Calculated properties

Formula & Case & Theory & Remark & Result \\
\hline
oxidation of the In–As bond in the InAs cluster model In(OH)₂(H₂O)-AsH₂ by H₂O₂ in aqueous solution & 4 extra explicit H2O, [etchant] = 1 M, multistep oxidation, not the lowest path found & ωB97M-V/SMD//B3LYP-D4 & this method missed its lab check; probably too high, as this functional overestimates saddles with a long O-O bond; the metal has fewer neighbors than in many solids, so may react far more easily than its film; the metal may hold too few waters; ωB97M-V's barriers on metals are below measured ones & Gibbs energy barrier at 25 °C (largest rise from the reactants or any minimum reached first) 129.2 kJ/mol \\
Si–C scission (cluster: Si(OH)₃-CH₃, model for: low-k OSG, etchant: aq. HF₂⁻) & plus 6 explicit H2O, etchant conc. 1 M, proceeding associatively on a path other than the lowest found & PBE0-D3(BJ)/SMD//B3LYP-D4 & this method missed its lab check & Gibbs energy barrier at 25 °C (largest rise from the reactants or any minimum reached first) 156.4 kJ/mol \\
the aqueous cleavage of the Si-N bond of Si(NH2)2F-N(SiH3)2 (a cluster model of silicon nitride) by OH⁻ with N(CH3)4⁺ & 3 further explicit waters, etchant at 1 mol/L, its parts already together, associative path & ωB97M-V/SMD//B3LYP-D4 & this method missed its lab check; ωB97M-V's Si-N barriers are far below those from measured etch rates & Gibbs energy barrier at 25 °C (largest rise from the reactants or any minimum reached first) 54.0 kJ/mol; log10 of the Eyring rate per bond in s⁻¹ (25 °C, 1 mol/L of preassociated etchant) 3.3 \\
Hf-O bond breaking by H₃PO₄(aq) in HfO₂ modeled as a Hf(OH)F₂-OHf(OH)₃ cluster & pathway with the entering group first bound to the metal, at 1 M etchant with 3 more explicit waters & r2SCAN-D4/SMD//B3LYP-D4 & this method missed its lab check; the metal has fewer neighbors than in many solids, so may react far more easily than its film; the metal may hold too few waters; ωB97M-V's barriers on metals are below measured ones; forms with a further bridge, which can be much lower, were left out & Gibbs energy barrier at 25 °C (largest rise from the reactants or any minimum reached first, even off the path) 47.5 kJ/mol; log10 of the Eyring rate per bond in s⁻¹ (25 °C, 1 mol/L of etchant) 4.5 \\
Si–N bond cleavage by aqueous HF₂⁻ in the silicon nitride cluster model Si(NHSiH₃)(OH)₂-NHSiH₃ & 3 extra explicit H2O, [etchant] = 1 M, second alternative to the lowest path found, associative & ωB97M-V/SMD//B3LYP-D4 & this method missed its lab check; ωB97M-V's Si-N barriers are far below those from measured etch rates & Gibbs energy barrier at 25 °C (largest rise from the reactants or any minimum reached first) 55.5 kJ/mol \\
oxidation of the In–P bond in the InP cluster model In(OH)₂(H₂O)-PH₂ by H₂O₂ in aqueous solution & stepwise oxidation mechanism, 6 additional explicit waters, etchant concentration 1 mol/L & ωB97M-V/C-PCM//B3LYP-D4 & this method missed its lab check; probably too high, as this functional overestimates saddles with a long O-O bond; the metal has fewer neighbors than in many solids, so may react far more easily than its film; the metal may hold too few waters; ωB97M-V's barriers on metals are below measured ones & Gibbs energy barrier at 25 °C (largest rise from the reactants or any minimum reached first) 129.2 kJ/mol; log10 of the Eyring rate per bond in s⁻¹ (25 °C, 1 mol/L of etchant) -9.8 \\
cleavage of the B–O bond in the borosilicate glass model cluster B(OH)₂–OSi(OH)₃ by aqueous F⁻ & microsolvated with 1 extra H2O, 1 mol·L⁻¹ etchant, associative (via adduct) & LC-ωPBE-D3(BJ)/SMD//B3LYP-D4 & this method missed its lab check; with so few waters the barrier may be far off & Gibbs energy barrier at 25 °C (largest rise from the reactants or any minimum reached first) 84.3 kJ/mol; log10 of the Eyring rate per bond in s⁻¹ (25 °C, 1 mol/L of etchant) -2.0 \\
the aqueous cleavage of the Hf-O bond of Hf(OH)3-OZr(OH)3 (a cluster model of doped or mixed HfO2) by H3PO4 & 3 further explicit waters, etchant at 1 mol/L, an alternative to the lowest path found, a path on which the metal first binds the new group & LC-ωPBE-D3(BJ)/SMD//B3LYP-D4 & this method missed its lab check; a structure keeps a stray imaginary mode; the metal has fewer neighbors than in many solids, so may react far more easily than its film; the metal may hold too few waters; ωB97M-V's barriers on metals are below measured ones; forms with a further bridge, which can be much lower, were left out & Gibbs energy barrier at 25 °C (largest rise from the reactants or any minimum reached first) 61.0 kJ/mol \\
oxidation by aqueous peracetic acid (PAA) of the Ge–Ge bond in germanium modeled as a Ge(OH)F₂–GeH₃ cluster & 3 further explicit waters, etchant at 1 mol/L, a second alternative to the lowest path found, multistep oxidation & ωB97M-V/SMD//B3LYP-D4 & this method missed its lab check; rough, as a constrained structure stands in for a saddle; ωB97M-V's barriers for Ge and SiGe are far above those from measured etch rates & Gibbs energy barrier at 25 °C (largest rise from the reactants or any minimum reached first) 100.5 kJ/mol \\
the aqueous cleavage of the Mo-N bond of MoO2(OH)-NHMoO2OH (a cluster model of the oxidised surface of a nitride of Mo) by H3PO4 & 3 further explicit waters, etchant at 1 mol/L, an alternative to the lowest path found, a path on which the metal first binds the new group & PBE0-D3(BJ)/SMD//B3LYP-D4 & this method missed its lab check; rough, as a constrained structure stands in for a saddle; the metal has fewer neighbors than in many solids, so may react far more easily than its film; the metal may hold too few waters; ωB97M-V's barriers on metals are below measured ones; forms with a further bridge, which can be much lower, were left out & Gibbs energy barrier at 25 °C (largest rise from the reactants or any minimum reached first) 15.6 kJ/mol \\
aqueous cleavage of the B-O bond of B(OH)F-OSi(OH)3 (a cluster model of borosilicate glass) by F⁻ with NH4⁺ & extra explicit H2O: 3, etchant: 1 mol/L, preassociated, mechanism: associative & ωB97M-V/C-PCM//B3LYP-D4 & this method missed its lab check; rough, as its top isn't a saddle & Gibbs energy barrier at 25 °C (largest rise from the reactants or any minimum reached first) 81.0 kJ/mol; log10 of the Eyring rate per bond in s⁻¹ (25 °C, 1 mol/L of preassociated etchant) -1.4 \\
Hf-O bond breaking by HCl(aq) in HfO₂ modeled as a HfF₃-OHf(OH)₃ cluster & 3 additional explicit water molecules, 1 M preassociated etchant, incoming ligand binds to the metal first & LC-ωPBE-D3(BJ)/SMD//B3LYP-D4 & this method missed its lab check; the metal has fewer neighbors than in many solids, so may react far more easily than its film; the metal may hold too few waters; ωB97M-V's barriers on metals are below measured ones; forms with a further bridge, which can be much lower, were left out & Gibbs energy barrier at 25 °C (largest rise from the reactants or any minimum reached first) 66.4 kJ/mol; log10 of the Eyring rate per bond in s⁻¹ (25 °C, 1 mol/L of preassociated etchant) 1.2 \\
HF₂⁻ attack on a Hf(OH)₃-OHf(OH)₃ cluster representing HfO₂ with Hf–O bond rupture in aqueous medium & pathway with the entering group first bound to the metal, at 1 M etchant with 6 more explicit waters & ωB97M-V/C-PCM//B3LYP-D4 & this method missed its lab check; the metal has fewer neighbors than in many solids, so may react far more easily than its film; the metal may hold too few waters; ωB97M-V's barriers on metals are below measured ones; forms with a further bridge, which can be much lower, were left out & Gibbs energy barrier at 25 °C (largest rise from the reactants or any minimum reached first) 58.8 kJ/mol; log10 of the Eyring rate per bond in s⁻¹ (25 °C, 1 mol/L of etchant) 2.5 \\
aqueous reaction Zn(OH)(H₂O)₂-OIn(OH)₂(H₂O) + H₃PO₄ (Zn-O scission, cluster model of In, Ga, Zn or Sn oxide, e.g. IGZO, ITO) & 3 additional explicit water molecules, 1 M etchant, alternative to the lowest pathway found, incoming group binds to the metal first & ωB97M-V/C-PCM//B3LYP-D4 & this method missed its lab check; the metal has fewer neighbors than in many solids, so may react far more easily than its film; the metal may hold too few waters; ωB97M-V's barriers on metals are below measured ones; forms with a further bridge, which can be much lower, were left out & Gibbs energy barrier at 25 °C (largest rise from the reactants or any minimum reached first) 42.1 kJ/mol \\
Al-N bond breaking by H₃PO₄(aq) in AlN modeled as an Al(OH)₂(H₂O)-NH₂ cluster & 3 additional explicit water molecules, 1 M etchant, alternative to the lowest pathway found, incoming group binds to the metal first & PBE0-D3(BJ)/SMD//B3LYP-D4 & this method missed its lab check; the metal has fewer neighbors than in many solids, so may react far more easily than its film; the metal may hold too few waters; ωB97M-V's barriers on metals are below measured ones & Gibbs energy barrier at 25 °C (largest rise from the reactants or any minimum reached first) 39.3 kJ/mol \\
OH⁻ attack on an AlF₂(H₂O)-NHAl(OH)₂(H₂O) cluster representing AlN with Al–N bond rupture in aqueous medium & 3 more waters included explicitly, 1 mol dm⁻³ etchant, proceeds by hydrolysis & PBE0-D3(BJ)/SMD//B3LYP-D4 & this method missed its lab check; the metal has fewer neighbors than in many solids, so may react far more easily than its film; the metal may hold too few waters; ωB97M-V's barriers on metals are below measured ones; forms with a further bridge, which can be much lower, were left out & Gibbs energy barrier at 25 °C (largest rise from the reactants or any minimum reached first) 37.3 kJ/mol; log10 of the Eyring rate per bond in s⁻¹ (25 °C, 1 mol/L of etchant) 6.3 \\
Si-O bond breaking by HF(aq) in SiO₂ modeled as a Si(OH)₂F-OSiH₃ cluster & 2 extra explicit H2O, [etchant] = 1 M, associative pathway & ωB97M-V/C-PCM//B3LYP-D4 & this method missed its lab check & Gibbs energy barrier at 25 °C (largest rise from the reactants or any minimum reached first) 56.6 kJ/mol; log10 of the Eyring rate per bond in s⁻¹ (25 °C, 1 mol/L of etchant) 2.9 \\
HF-induced Si–Si bond scission in the silicon model cluster Si(OH)₃–Si(SiH₃)₃ in the aqueous phase & 3 extra explicit H2O, [etchant] = 1 M, associative pathway & ωB97M-V/C-PCM//B3LYP-D4 & this method missed its lab check & Gibbs energy barrier at 25 °C (largest rise from the reactants or any minimum reached first) 62.9 kJ/mol; log10 of the Eyring rate per bond in s⁻¹ (25 °C, 1 mol/L of etchant) 1.8 \\
aqueous-phase oxidation by H₂O₂ of the Si-H bond in silicon modeled as a Si(SiH₃)₃-H cluster & etchant conc. 1 M, single-step oxidation, 6 added explicit H₂O & PBE0-D3(BJ)/SMD//B3LYP-D4 & this method missed its lab check & Gibbs energy barrier at 25 °C (largest rise from the reactants or any minimum reached first) 131.4 kJ/mol; log10 of the Eyring rate per bond in s⁻¹ (25 °C, 1 mol/L of etchant) -10.2 \\
the aqueous oxidation of the Si-Si bond of SiH(NH2)2-SiH3 (a cluster model of silicon-rich nitride) by peracetic acid & 3 further explicit waters, etchant at 1 mol/L, multistep oxidation & ωB97M-V/C-PCM//B3LYP-D4 & this method missed its lab check & Gibbs energy barrier at 25 °C (largest rise from the reactants or any minimum reached first) 42.0 kJ/mol; log10 of the Eyring rate per bond in s⁻¹ (25 °C, 1 mol/L of etchant) 5.4 \\
splitting of Si(OSiH₃)₃-OSiH₃ (model cluster for SiO₂) at its Si–O bond by aqueous HF with two etchant molecules taking part & extra explicit H2O: 3, etchant: 1 mol/L, preassociated, mechanism: associative & LC-ωPBE-D3(BJ)/SMD//B3LYP-D4 & this method missed its lab check & Gibbs energy barrier at 25 °C (largest rise from the reactants or any minimum reached first) 71.2 kJ/mol; log10 of the Eyring rate per bond in s⁻¹ (25 °C, 1 mol/L of preassociated etchant) 0.3 \\
Ge–N bond breaking by HF(aq) aided by H₃O⁺(aq) at an oxidized germanium nitride surface (cluster model: GeF₃-NH₂) & extra explicit H2O: 3, etchant: 1 mol/L, preassociated, mechanism: associative & r2SCAN-D4/SMD//B3LYP-D4 & this method missed its lab check & Gibbs energy barrier at 25 °C (largest rise from the reactants or any minimum reached first) 98.4 kJ/mol; log10 of the Eyring rate per bond in s⁻¹ (25 °C, 1 mol/L of preassociated etchant) -4.4 \\
the aqueous cleavage of the Ge-O bond of Ge(SiH3)3-OH (a cluster model of SiGe) by HF & 3 further explicit waters, etchant at 1 mol/L, direct path with no adduct & ωB97M-V/SMD//B3LYP-D4 & this method missed its lab check & Gibbs energy barrier at 25 °C (largest rise from the reactants or any minimum reached first) 70.4 kJ/mol; log10 of the Eyring rate per bond in s⁻¹ (25 °C, 1 mol/L of etchant) 0.5; log10 of the second-order Eyring rate constant per bond in L mol⁻¹ s⁻¹ (25 °C, dilute limit) 0.5 \\
the aqueous cleavage of the Si-Si bond of Si(SiH3)(OH)2-SiH3 (a cluster model of silicon) by HF2⁻ & 4 further explicit waters, etchant at 1 mol/L, associative path & LC-ωPBE-D3(BJ)/SMD//B3LYP-D4 & this method missed its lab check & Gibbs energy barrier at 25 °C (largest rise from the reactants or any minimum reached first) 67.4 kJ/mol; log10 of the Eyring rate per bond in s⁻¹ (25 °C, 1 mol/L of etchant) 1.0 \\